Relaxed structures from a DFT study of Ni on Mg's site in MgO (Fm-3m)

They can include metastable forms and reference structures, such as a clean host or a free molecule. Learned potentials proposed many of the starting structures, and made any amorphous part.

A periodic cell (Mg79NiO80, charge -1, net moment 1 μB), relaxed in HSE06:
160
Lattice="4.2038 8.4076 -8.4076 8.4076 8.4076 4.2038 8.4076 -8.4076 4.2038" pbc="T T T"
Mg 4.204 6.319 -6.348
O 6.305 6.303 -6.309
Mg 6.284 8.408 -6.343
O 8.42 8.408 -6.296
O 8.394 2.115 -4.204
Mg 10.543 2.082 -4.204
O 2.102 4.204 -4.204
Mg 4.202 4.206 -4.207
O 6.304 4.207 -4.204
Mg 8.409 4.204 -4.205
O 10.494 4.228 -4.203
O 4.203 6.301 -4.202
Mg 6.299 6.31 -4.212
O 8.402 6.309 -4.204
Mg 10.501 6.311 -4.204
O 6.308 8.408 -4.202
Mg 8.399 8.408 -4.209
O 10.509 8.408 -4.201
O 8.402 10.506 -4.204
Mg 10.501 10.504 -4.204
O 10.494 12.587 -4.203
Mg 6.306 0 -2.102
O 8.394 0 -2.095
Mg 10.53 0 -2.139
O 2.102 2.105 -2.098
Mg 4.2 2.1 -2.094
O 6.306 2.105 -2.102
Mg 8.412 2.1 -2.11
O 10.51 2.105 -2.105
Mg 12.611 2.089 -2.144
O 14.713 2.105 -2.106
O 4.205 4.206 -2.103
Mg 6.306 4.206 -2.102
O 8.407 4.206 -2.1
Mg 10.513 4.206 -2.107
O 12.611 4.228 -2.088
Mg 14.709 4.204 -2.108
O 6.306 6.306 -2.102
Mg 8.405 6.305 -2.101
O 10.507 6.312 -2.1
Mg 12.61 6.311 -2.093
O 14.712 6.31 -2.101
Mg 16.82 6.308 -2.094
Mg 6.306 8.408 -2.102
O 8.407 8.408 -2.102
Mg 10.507 8.408 -2.097
O 12.611 8.408 -2.099
Mg 14.713 8.408 -2.102
Mg 8.405 10.51 -2.101
O 10.507 10.503 -2.1
Mg 12.61 10.504 -2.093
O 14.712 10.505 -2.101
Mg 16.82 10.507 -2.094
Mg 10.513 12.61 -2.107
O 12.611 12.587 -2.088
Mg 14.709 12.611 -2.108
O 12.611 0 -2.046
Mg 6.308 -2.107 -0.002
O 8.409 -2.1 -0.006
Mg 10.516 -2.099 -0.009
Ni 0 0 0
O 2.223 0 0
Mg 4.225 0 0
O 6.31 0 0.001
Mg 8.413 0 -0.011
O 10.505 0 0
Mg 12.611 0 -0.003
Mg 2.069 2.082 0
O 4.217 2.115 0
Mg 6.308 2.107 -0.002
O 8.409 2.1 -0.006
Mg 10.516 2.099 -0.009
O 12.611 2.107 0.001
Mg 14.707 2.098 -0.008
Mg 4.203 4.204 0.002
O 6.307 4.207 0
Mg 8.41 4.206 0.003
O 10.51 4.204 0
Mg 12.609 4.202 -0.003
O 14.712 4.201 0
Mg 16.816 4.204 -0.002
Mg 6.312 6.31 0.008
O 8.408 6.301 -0.001
Mg 10.503 6.309 0.009
O 12.61 6.308 0.006
Mg 14.711 6.301 0.002
O 16.802 6.293 0
Mg 18.95 6.326 0
Mg 8.408 8.408 0.003
O 10.514 8.408 0
Mg 12.606 8.408 0.011
O 14.709 8.408 -0.001
Mg 16.794 8.408 0
O 18.796 8.408 0
Mg 10.503 10.506 0.009
O 12.61 10.507 0.006
Mg 14.711 10.514 0.002
O 8.408 8.408 2.046
O 4.204 -4.204 2.102
Mg 6.31 -4.203 2.108
O 8.408 -4.18 2.088
Mg 10.506 -4.202 2.107
Mg 4.199 -2.099 2.094
O 6.307 -2.097 2.101
Mg 8.409 -2.097 2.093
O 10.512 -2.096 2.1
Mg 12.614 -2.102 2.1
Mg 6.306 0 2.102
O 8.408 0 2.099
Mg 10.512 0 2.097
O 12.612 0 2.101
Mg 4.199 2.099 2.094
O 6.307 2.097 2.101
Mg 8.409 2.097 2.093
O 10.512 2.096 2.1
Mg 12.614 2.102 2.1
O 14.713 2.101 2.102
O 4.204 4.204 2.102
Mg 6.31 4.203 2.108
O 8.408 4.18 2.088
Mg 10.506 4.202 2.107
O 12.612 4.202 2.1
Mg 14.713 4.202 2.102
O 16.814 4.202 2.103
O 6.306 6.303 2.105
Mg 8.408 6.319 2.144
O 10.509 6.302 2.105
Mg 12.607 6.307 2.11
O 14.713 6.302 2.102
Mg 16.819 6.307 2.094
O 18.917 6.302 2.098
Mg 10.489 8.408 2.139
O 12.625 8.408 2.095
O 8.408 -6.138 4.204
Mg 8.408 -4.161 4.204
O 10.525 -4.179 4.203
O 8.408 -2.087 4.204
Mg 10.518 -2.097 4.204
O 12.617 -2.098 4.204
Mg 8.408 0 4.204
O 10.51 0 4.201
Mg 12.62 0 4.209
O 14.711 0 4.201
O 8.408 2.087 4.204
Mg 10.518 2.097 4.204
O 12.617 2.098 4.204
Mg 14.72 2.098 4.212
O 16.816 2.107 4.202
Mg 8.408 4.161 4.204
O 10.525 4.179 4.203
Mg 12.61 4.204 4.205
O 14.715 4.201 4.204
Mg 16.817 4.202 4.207
O 8.408 6.138 4.204
Mg 10.476 6.326 4.204
O 12.625 6.293 4.204
O 12.599 0 6.296
Mg 14.735 0 6.343
O 14.714 2.105 6.309
Mg 16.815 2.089 6.348

A periodic cell (Mg79NiO80, charge +1, net moment 1 μB), relaxed in HSE06:
160
Lattice="4.2038 8.4076 -8.4076 8.4076 8.4076 4.2038 8.4076 -8.4076 4.2038" pbc="T T T"
Mg 4.204 6.32 -6.28
O 6.299 6.312 -6.309
Mg 8.406 6.306 -6.303
Mg 6.292 8.408 -6.28
Mg 8.406 10.509 -6.303
O 8.423 2.081 -4.205
Mg 10.507 2.103 -4.204
O 2.102 4.204 -4.204
Mg 4.202 4.204 -4.201
O 6.306 4.2 -4.205
Mg 8.409 4.201 -4.205
O 10.53 4.186 -4.206
O 4.204 6.305 -4.196
Mg 6.307 6.302 -4.197
O 8.41 6.302 -4.208
Mg 10.507 6.309 -4.205
O 6.305 8.407 -4.199
Mg 8.406 8.408 -4.204
O 10.505 8.408 -4.21
O 8.409 10.513 -4.208
Mg 10.507 10.506 -4.205
O 10.529 12.629 -4.206
Mg 6.306 0 -2.102
O 8.427 0 -2.12
Mg 10.525 0 -2.077
O 12.612 0 -2.079
O 2.094 2.094 -2.098
Mg 4.199 2.101 -2.104
O 6.306 2.096 -2.102
Mg 8.412 2.101 -2.1
O 10.518 2.094 -2.106
Mg 12.612 2.088 -2.076
O 14.706 2.095 -2.105
O 4.201 4.197 -2.096
Mg 6.306 4.2 -2.102
O 8.411 4.197 -2.108
Mg 10.511 4.199 -2.101
O 12.612 4.185 -2.12
Mg 14.713 4.201 -2.099
O 6.306 6.302 -2.102
Mg 8.408 6.302 -2.108
O 10.511 6.301 -2.108
Mg 12.61 6.309 -2.101
O 14.713 6.305 -2.101
Mg 6.306 8.408 -2.102
O 8.408 8.408 -2.109
Mg 10.51 8.408 -2.109
O 12.61 8.408 -2.103
Mg 14.708 8.408 -2.105
O 16.832 8.408 -2.083
Mg 8.408 10.514 -2.108
O 10.511 10.514 -2.107
Mg 12.61 10.506 -2.1
O 14.713 10.511 -2.101
Mg 10.511 12.616 -2.101
O 12.611 12.63 -2.12
Mg 14.712 12.614 -2.099
Mg 6.312 -2.105 0
O 8.411 -2.103 0.001
Mg 10.51 -2.104 0.008
Ni 0 0 0
O 1.945 0 0
Mg 4.251 0 0.001
O 6.316 0 -0.003
Mg 8.414 0 0.003
O 10.512 0 0.007
Mg 12.612 0 0.031
Mg 2.104 2.103 0.001
O 4.189 2.081 0.001
Mg 6.312 2.104 0
O 8.411 2.103 0.001
Mg 10.51 2.104 0.008
O 12.612 2.103 0.007
Mg 14.715 2.105 0.007
Mg 4.203 4.201 0.001
O 6.305 4.2 0.001
Mg 8.409 4.204 -0.003
O 10.509 4.204 0
Mg 12.61 4.203 0.003
O 14.714 4.208 -0.001
Mg 16.816 4.207 -0.001
Mg 6.304 6.302 -0.007
O 8.407 6.305 -0.007
Mg 10.509 6.304 -0.008
O 12.608 6.304 -0.001
Mg 14.707 6.303 0
O 16.83 6.326 -0.001
Mg 18.915 6.304 -0.001
Mg 8.407 8.408 -0.031
O 10.507 8.407 -0.007
Mg 12.605 8.408 -0.003
O 14.703 8.408 0.003
Mg 16.768 8.408 -0.001
O 19.074 8.408 -0.001
Mg 10.509 10.512 -0.008
O 12.608 10.511 -0.001
Mg 14.707 10.512 0
O 4.204 -4.204 2.102
Mg 6.307 -4.206 2.099
O 8.408 -4.222 2.12
Mg 10.508 -4.208 2.101
O 6.306 -2.103 2.101
Mg 8.409 -2.098 2.1
O 10.508 -2.107 2.107
Mg 12.611 -2.106 2.108
O 4.187 0 2.083
Mg 6.311 0 2.105
O 8.409 0 2.103
Mg 10.509 0 2.109
O 12.611 0 2.109
O 6.306 2.103 2.101
Mg 8.409 2.098 2.1
O 10.507 2.107 2.107
Mg 12.611 2.106 2.108
O 14.713 2.106 2.102
O 4.204 4.204 2.102
Mg 6.306 4.206 2.099
O 8.407 4.222 2.12
Mg 10.508 4.208 2.101
O 12.608 4.21 2.108
Mg 14.713 4.207 2.102
O 16.818 4.21 2.096
O 6.313 6.313 2.105
Mg 8.407 6.32 2.076
O 10.501 6.314 2.106
Mg 12.607 6.307 2.1
O 14.713 6.312 2.102
Mg 16.82 6.307 2.104
O 18.925 6.314 2.098
O 8.407 8.408 2.078
Mg 10.494 8.408 2.077
O 12.592 8.408 2.12
O 8.408 -6.465 4.204
Mg 8.408 -4.157 4.204
O 10.49 -4.222 4.206
O 8.407 -2.097 4.204
Mg 10.512 -2.098 4.205
O 12.61 -2.106 4.208
Mg 8.408 0 4.204
O 10.514 0 4.21
Mg 12.613 0 4.204
O 14.714 0 4.199
O 8.408 2.097 4.204
Mg 10.512 2.098 4.205
O 12.609 2.106 4.208
Mg 14.712 2.105 4.197
O 16.815 2.103 4.196
Mg 8.407 4.158 4.203
O 10.489 4.222 4.206
Mg 12.61 4.207 4.205
O 14.713 4.208 4.205
Mg 16.817 4.203 4.201
Mg 10.512 6.304 4.204
O 12.596 6.327 4.205
O 8.408 6.465 4.204
Mg 12.614 -2.102 6.303
Mg 14.727 0 6.28
Mg 12.614 2.102 6.303
O 14.72 2.095 6.309
Mg 16.815 2.088 6.28

A periodic cell (Mg79NiO80, charge +2), relaxed in HSE06:
160
Lattice="4.2038 8.4076 -8.4076 8.4076 8.4076 4.2038 8.4076 -8.4076 4.2038" pbc="T T T"
Mg 4.204 6.29 -6.292
O 6.294 6.316 -6.318
Mg 6.319 8.408 -6.294
O 8.423 2.079 -4.203
Mg 10.496 2.117 -4.204
O 2.102 4.204 -4.204
Mg 4.201 4.203 -4.201
O 6.302 4.204 -4.207
Mg 8.405 4.205 -4.206
O 10.533 4.189 -4.205
O 4.204 6.329 -4.219
Mg 6.307 6.302 -4.205
O 8.405 6.306 -4.213
Mg 10.504 6.316 -4.208
O 6.28 8.408 -4.224
Mg 8.407 8.408 -4.212
O 10.503 8.408 -4.213
O 8.405 10.51 -4.213
Mg 10.504 10.499 -4.208
O 10.533 12.626 -4.205
O 12.612 0 -2.295
Mg 6.306 0 -2.102
O 8.428 0 -2.128
Mg 10.498 0 -2.089
O 2.089 2.091 -2.09
Mg 4.203 2.106 -2.103
O 6.306 2.098 -2.102
Mg 8.408 2.106 -2.101
O 10.522 2.091 -2.114
Mg 12.611 2.117 -2.088
O 14.701 2.091 -2.115
O 4.201 4.204 -2.098
Mg 6.306 4.204 -2.102
O 8.411 4.204 -2.106
Mg 10.507 4.206 -2.101
O 12.61 4.189 -2.126
Mg 14.714 4.206 -2.1
O 6.306 6.309 -2.102
Mg 8.407 6.3 -2.114
O 10.506 6.306 -2.104
Mg 12.607 6.316 -2.096
O 14.711 6.306 -2.098
Mg 16.813 6.303 -2.101
Mg 6.306 8.408 -2.102
O 8.402 8.408 -2.122
Mg 10.511 8.408 -2.115
O 12.602 8.408 -2.096
Mg 14.7 8.408 -2.103
O 16.832 8.408 -2.073
Mg 8.407 10.515 -2.114
O 10.506 10.509 -2.104
Mg 12.607 10.499 -2.096
O 14.711 10.509 -2.098
Mg 16.813 10.512 -2.101
Mg 10.507 12.609 -2.101
O 12.61 12.626 -2.126
Mg 14.714 12.609 -2.1
Mg 8.408 8.408 -0.083
Mg 6.318 -2.108 -0.001
O 8.417 -2.102 -0.002
Mg 10.51 -2.105 0.002
Ni 0 0 0
O 1.909 0 0
Mg 4.287 0 0
O 6.326 0 -0.005
Mg 8.416 0 0
O 10.539 0 -0.016
Mg 2.116 2.117 0
O 4.189 2.079 0
Mg 6.318 2.108 -0.001
O 8.417 2.102 -0.002
Mg 10.51 2.105 0.002
O 12.612 2.079 -0.015
Mg 14.715 2.106 -0.001
Mg 4.206 4.205 0.002
O 6.31 4.204 0.003
Mg 8.41 4.203 -0.003
O 10.51 4.204 0
Mg 12.609 4.205 0.003
O 14.709 4.204 -0.003
Mg 16.813 4.203 -0.002
Mg 6.304 6.302 0.001
O 8.407 6.329 0.015
Mg 10.509 6.303 -0.002
O 12.602 6.306 0.002
Mg 14.701 6.3 0.001
O 16.83 6.329 0
Mg 18.903 6.29 0
O 10.48 8.408 0.016
Mg 12.603 8.408 0
O 14.693 8.408 0.005
Mg 16.732 8.408 0
O 19.11 8.408 0
Mg 10.509 10.512 -0.002
O 12.602 10.51 0.002
Mg 14.701 10.515 0.001
Mg 12.611 0 0.084
O 4.204 -4.204 2.102
Mg 6.305 -4.201 2.1
O 8.409 -4.219 2.126
Mg 10.512 -4.201 2.101
Mg 4.206 -2.105 2.101
O 6.308 -2.102 2.098
Mg 8.412 -2.092 2.096
O 10.513 -2.102 2.104
Mg 12.612 -2.108 2.114
O 4.187 0 2.073
Mg 6.319 0 2.103
O 8.417 0 2.096
Mg 10.508 0 2.115
O 12.617 0 2.123
Mg 4.206 2.105 2.101
O 6.308 2.102 2.098
Mg 8.412 2.092 2.096
O 10.513 2.102 2.104
Mg 12.613 2.108 2.114
O 14.713 2.098 2.102
O 4.204 4.204 2.102
Mg 6.305 4.201 2.1
O 8.409 4.219 2.126
Mg 10.512 4.201 2.101
O 12.608 4.204 2.106
Mg 14.713 4.204 2.102
O 16.818 4.204 2.098
O 6.318 6.316 2.115
Mg 8.408 6.29 2.088
O 10.497 6.316 2.114
Mg 12.611 6.302 2.101
O 14.713 6.309 2.102
Mg 16.816 6.302 2.103
O 18.93 6.316 2.09
Mg 10.521 8.408 2.089
O 12.591 8.408 2.128
O 8.407 8.408 2.295
O 8.408 -6.498 4.204
O 10.486 -4.219 4.205
Mg 8.408 -4.119 4.204
O 8.408 -2.086 4.204
Mg 10.515 -2.092 4.208
O 12.614 -2.102 4.213
Mg 8.408 0 4.204
O 10.515 0 4.213
Mg 12.612 0 4.212
O 14.739 0 4.224
O 8.408 2.086 4.204
Mg 10.515 2.092 4.208
O 12.614 2.102 4.213
Mg 14.712 2.106 4.205
O 16.815 2.079 4.219
Mg 8.408 4.118 4.204
O 10.486 4.219 4.205
Mg 12.614 4.203 4.206
O 14.717 4.204 4.207
Mg 16.818 4.205 4.201
Mg 10.523 6.29 4.204
O 12.596 6.329 4.203
O 8.408 6.498 4.204
Mg 14.7 0 6.294
O 14.725 2.091 6.318
Mg 16.815 2.117 6.292

A periodic cell (Mg79NiO80, charge +1, net moment 1 μB), relaxed in HSE06:
160
Lattice="4.2038 8.4076 -8.4076 8.4076 8.4076 4.2038 8.4076 -8.4076 4.2038" pbc="T T T"
Mg 4.205 6.279 -6.321
O 6.298 6.308 -6.316
Mg 6.307 8.408 -6.307
O 8.426 2.085 -4.203
Mg 10.525 2.129 -4.204
O 2.102 4.204 -4.205
Mg 4.203 4.2 -4.205
O 6.307 4.201 -4.205
Mg 8.409 4.207 -4.206
O 10.51 4.214 -4.205
O 4.206 6.323 -4.223
Mg 6.305 6.302 -4.21
O 8.402 6.311 -4.211
Mg 10.506 6.313 -4.208
O 6.284 8.408 -4.224
Mg 8.404 8.408 -4.212
O 10.504 8.408 -4.212
O 8.402 10.504 -4.211
Mg 10.506 10.503 -4.208
O 10.51 12.602 -4.205
O 12.612 0 -2.262
Mg 6.306 0 -2.103
O 8.427 0 -2.125
Mg 10.51 0 -2.102
O 2.094 2.099 -2.095
Mg 4.199 2.105 -2.101
O 6.306 2.098 -2.103
Mg 8.413 2.105 -2.104
O 10.519 2.099 -2.111
Mg 12.612 2.129 -2.118
O 14.706 2.099 -2.112
O 4.204 4.206 -2.103
Mg 6.306 4.204 -2.103
O 8.408 4.206 -2.103
Mg 10.509 4.213 -2.102
O 12.612 4.214 -2.103
Mg 14.715 4.213 -2.102
O 6.306 6.309 -2.103
Mg 8.406 6.304 -2.109
O 10.504 6.311 -2.1
Mg 12.609 6.313 -2.099
O 14.717 6.311 -2.097
Mg 6.306 8.408 -2.103
O 8.401 8.408 -2.113
Mg 10.508 8.408 -2.109
O 12.605 8.408 -2.097
Mg 14.708 8.408 -2.101
O 16.834 8.408 -2.078
Mg 8.406 10.511 -2.109
O 10.504 10.504 -2.1
Mg 12.609 10.503 -2.099
O 14.717 10.504 -2.097
Mg 10.509 12.602 -2.102
O 12.612 12.602 -2.103
Mg 14.715 12.602 -2.102
Mg 6.312 -2.104 -0.004
O 8.414 -2.097 -0.007
Mg 10.513 -2.104 -0.005
Ni 0.001 0 -0.001
O 1.944 0 -0.001
Mg 4.25 0 -0.002
O 6.316 0 -0.008
Mg 8.416 0 -0.005
O 10.535 0 -0.019
Mg 12.613 0 0.045
Mg 2.088 2.129 -0.001
O 4.186 2.085 -0.003
Mg 6.312 2.104 -0.004
O 8.414 2.097 -0.007
Mg 10.513 2.104 -0.005
O 12.614 2.085 -0.019
Mg 14.712 2.105 -0.006
Mg 4.204 4.207 0
O 6.306 4.201 -0.001
Mg 8.409 4.2 -0.001
O 10.51 4.204 -0.001
Mg 12.611 4.207 -0.002
O 14.714 4.206 -0.001
Mg 16.816 4.2 -0.002
Mg 6.308 6.302 0.004
O 8.406 6.323 0.017
Mg 10.507 6.304 0.003
O 12.606 6.311 0.005
Mg 14.708 6.304 0.001
O 16.834 6.323 0.001
Mg 18.932 6.279 -0.001
Mg 8.407 8.408 -0.047
O 10.485 8.408 0.017
Mg 12.604 8.408 0.003
O 14.704 8.408 0.006
Mg 16.77 8.408 0
O 19.076 8.408 -0.001
Mg 10.507 10.511 0.003
O 12.606 10.505 0.005
Mg 14.708 10.511 0.001
O 4.204 -4.204 2.101
Mg 6.305 -4.195 2.1
O 8.408 -4.194 2.101
Mg 10.511 -4.195 2.1
Mg 4.2 -2.104 2.097
O 6.303 -2.096 2.095
Mg 8.411 -2.095 2.097
O 10.516 -2.096 2.098
Mg 12.614 -2.104 2.107
O 4.186 0 2.076
Mg 6.312 0 2.099
O 8.415 0 2.095
Mg 10.512 0 2.107
O 12.619 0 2.111
Mg 4.2 2.104 2.097
O 6.303 2.096 2.095
Mg 8.411 2.095 2.097
O 10.516 2.096 2.098
Mg 12.614 2.104 2.107
O 14.714 2.098 2.101
O 4.204 4.204 2.101
Mg 6.305 4.195 2.1
O 8.408 4.194 2.101
Mg 10.511 4.195 2.1
O 12.612 4.201 2.101
Mg 14.714 4.204 2.101
O 16.816 4.201 2.101
O 6.314 6.308 2.11
Mg 8.408 6.279 2.116
O 10.501 6.308 2.109
Mg 12.607 6.302 2.102
O 14.714 6.309 2.101
Mg 16.821 6.302 2.099
O 18.926 6.308 2.093
Mg 10.51 8.408 2.1
O 12.593 8.408 2.122
O 8.408 8.408 2.26
O 8.408 -6.281 4.203
Mg 8.408 -4.17 4.203
O 10.51 -4.194 4.203
O 8.408 -2.092 4.203
Mg 10.514 -2.095 4.206
O 12.618 -2.097 4.209
Mg 8.408 0 4.203
O 10.516 0 4.21
Mg 12.616 0 4.21
O 14.736 0 4.222
O 8.408 2.092 4.203
Mg 10.514 2.095 4.206
O 12.618 2.097 4.209
Mg 14.715 2.105 4.208
O 16.814 2.085 4.221
Mg 8.408 4.17 4.203
O 10.51 4.194 4.203
Mg 12.611 4.2 4.204
O 14.713 4.206 4.203
Mg 16.817 4.207 4.203
O 8.408 6.281 4.203
Mg 10.495 6.279 4.202
O 12.594 6.323 4.201
Mg 12.616 -2.104 6.308
Mg 14.713 0 6.305
Mg 12.616 2.104 6.308
O 14.722 2.099 6.314
Mg 16.815 2.129 6.319

A periodic cell (Mg79NiO80, net moment 2 μB), relaxed in HSE06:
160
Lattice="4.2038 8.4076 -8.4076 8.4076 8.4076 4.2038 8.4076 -8.4076 4.2038" pbc="T T T"
Mg 4.204 6.311 -6.312
O 6.304 6.307 -6.309
Mg 6.301 8.408 -6.312
O 8.408 2.101 -4.205
Mg 10.515 2.097 -4.205
O 2.102 4.204 -4.205
Mg 4.204 4.205 -4.206
O 6.306 4.204 -4.205
Mg 8.409 4.203 -4.205
O 10.511 4.204 -4.205
O 4.204 6.306 -4.205
Mg 6.305 6.306 -4.206
O 8.407 6.306 -4.206
Mg 10.509 6.306 -4.205
O 6.305 8.408 -4.205
Mg 8.406 8.408 -4.207
O 10.51 8.408 -4.205
O 8.407 10.51 -4.206
Mg 10.509 10.509 -4.205
O 10.511 12.611 -4.205
Mg 6.306 0 -2.103
O 8.408 0 -2.104
Mg 10.515 0 -2.109
O 12.612 0 -2.096
O 2.101 2.1 -2.101
Mg 4.204 2.102 -2.102
O 6.306 2.102 -2.103
Mg 8.409 2.102 -2.104
O 10.512 2.1 -2.105
Mg 12.612 2.097 -2.108
O 14.712 2.1 -2.105
O 4.204 4.203 -2.103
Mg 6.306 4.204 -2.103
O 8.409 4.203 -2.103
Mg 10.511 4.204 -2.104
O 12.612 4.204 -2.104
Mg 14.713 4.204 -2.103
O 6.306 6.306 -2.103
Mg 8.408 6.305 -2.104
O 10.51 6.306 -2.103
Mg 12.611 6.307 -2.102
O 14.713 6.306 -2.103
Mg 6.306 8.408 -2.103
O 8.408 8.408 -2.105
Mg 10.51 8.408 -2.104
O 12.611 8.408 -2.103
Mg 14.713 8.408 -2.103
Mg 8.408 10.51 -2.104
O 10.51 10.509 -2.103
Mg 12.611 10.509 -2.102
O 14.713 10.509 -2.103
Mg 10.511 12.612 -2.104
O 12.612 12.611 -2.104
Mg 14.713 12.612 -2.104
Mg 6.307 -2.103 -0.001
O 8.409 -2.102 -0.002
Mg 10.511 -2.101 -0.002
Ni 0.001 0 -0.001
O 2.11 0 -0.001
Mg 4.212 0 -0.001
O 6.308 0 -0.001
Mg 8.41 0 -0.003
O 10.511 0 -0.001
Mg 12.612 0 0.006
Mg 2.098 2.097 -0.001
O 4.204 2.101 -0.001
Mg 6.308 2.103 -0.001
O 8.409 2.102 -0.002
Mg 10.511 2.101 -0.002
O 12.612 2.101 -0.001
Mg 14.713 2.101 -0.002
Mg 4.204 4.203 0
O 6.307 4.204 -0.001
Mg 8.409 4.205 0
O 10.51 4.204 -0.001
Mg 12.611 4.203 -0.002
O 14.713 4.203 -0.001
Mg 16.816 4.204 -0.001
Mg 6.307 6.306 0
O 8.408 6.307 -0.001
Mg 10.509 6.306 0
O 12.611 6.306 0
Mg 14.713 6.305 -0.001
O 16.816 6.306 -0.001
Mg 18.923 6.31 -0.001
Mg 8.408 8.408 -0.008
O 10.509 8.408 -0.001
Mg 12.61 8.408 0.001
O 14.712 8.408 -0.001
Mg 16.808 8.408 -0.001
O 18.91 8.408 -0.001
Mg 10.509 10.509 0
O 12.611 10.509 0
Mg 14.713 10.511 -0.001
O 4.204 -4.204 2.101
Mg 6.307 -4.204 2.101
O 8.408 -4.204 2.102
Mg 10.51 -4.204 2.102
Mg 4.204 -2.101 2.1
O 6.307 -2.102 2.101
Mg 8.409 -2.101 2.1
O 10.51 -2.102 2.101
Mg 12.612 -2.103 2.102
O 4.204 0 2.1
Mg 6.307 0 2.101
O 8.409 0 2.1
Mg 10.51 0 2.102
O 12.612 0 2.103
Mg 4.204 2.102 2.1
O 6.307 2.102 2.101
Mg 8.409 2.101 2.1
O 10.51 2.102 2.101
Mg 12.612 2.103 2.102
O 14.714 2.102 2.101
O 4.204 4.204 2.101
Mg 6.307 4.204 2.101
O 8.408 4.204 2.102
Mg 10.509 4.204 2.102
O 12.611 4.204 2.101
Mg 14.714 4.204 2.101
O 16.816 4.204 2.101
O 6.308 6.307 2.103
Mg 8.408 6.311 2.107
O 10.508 6.307 2.103
Mg 12.611 6.306 2.102
O 14.714 6.306 2.101
Mg 16.817 6.306 2.1
O 18.919 6.307 2.099
O 8.408 8.408 2.093
Mg 10.505 8.408 2.107
O 12.612 8.408 2.102
O 8.408 -6.298 4.203
Mg 8.408 -4.196 4.203
O 10.509 -4.204 4.203
O 8.408 -2.1 4.203
Mg 10.511 -2.101 4.203
O 12.613 -2.102 4.204
Mg 8.408 0 4.203
O 10.51 0 4.203
Mg 12.614 0 4.205
O 14.715 0 4.203
O 8.408 2.1 4.203
Mg 10.511 2.101 4.203
O 12.613 2.102 4.204
Mg 14.715 2.101 4.204
O 16.816 2.101 4.203
Mg 8.408 4.196 4.203
O 10.509 4.204 4.203
Mg 12.611 4.204 4.203
O 14.714 4.203 4.203
Mg 16.816 4.203 4.204
O 8.408 6.298 4.203
Mg 10.505 6.311 4.203
O 12.612 6.306 4.203
Mg 12.613 -2.101 6.306
O 12.612 0 6.306
Mg 14.719 0 6.311
Mg 12.613 2.102 6.306
O 14.716 2.1 6.307
Mg 16.816 2.097 6.311
